Crystal & Case & Theory & Remark & Result \\
\hline
reaction H2* → 2 H* on Al-terminated D023-ZrAl3(110) & - & RPBE//rev-vdW-DF2 & not checked against measurements & ΔE$_{rxn}$ (species adsorbed separately) -0.38 eV \\
hexagonal lanthanum oxide & Ge at the La position, charge -3, atom: O with 3 La at 2.28 to 2.33 Å, 2.5 Å from the defect & DFT-r2SCAN & - & ground-state partial charge on oxygen from Bader analysis -1.34 e; O Bader charge variation ΔQ with respect to the perfect lattice 0.03 e \\